Simulation summary

Task: estimate the DD-PBE0 on HSE06 geometries result for vanadium substituting for aluminum in 2H-AlN (charge -1, spin 3/2, about C1 symmetry, nucleus: Al with 4 N at 1.83 to 1.91 Å, 3.12 Å from the atom with the most spin) (remark: the isotropic part lacks core polarization).
Answer: ²⁷Al Fermi contact coupling A_iso 8.04 MHz and ²⁷Al anisotropic hyperfine constant b (A∥ = a + 2b) 0.54 MHz